Calculated properties

[DFT (PBEsol)] Al3Sc (No. 221), randomly distributed Mo_Sc substitutional defects, c = 2.9/100 per lattice site, or 12% relative to Sc sites only: Fermi-level DOS per atom = 0.36 states/(eV atom)
[DFT (PBEsol)] RuAl (No. 221), randomly distributed Ge_Al substitutional defects, c = 6.1/100 per lattice site, or 12% relative to Al sites only: Fermi-level DOS per atom = 0.74 states/(eV atom)
[DFT (PBEsol)] TiSi2 (No. 70), randomly distributed W_Ti substitutional defects, c = 6.2/100 per lattice site, or 19% relative to Ti sites only: Fermi-level DOS per atom = 0.23 states/(eV atom)
[r2SCAN on PBEsol geometries] Ru72Al18C10 with an amorphous structure, structure obtained by quenching the liquid (remark: some light atoms bonded to each other; a learned potential made the glass): g(EF) = 0.79 states/(eV atom)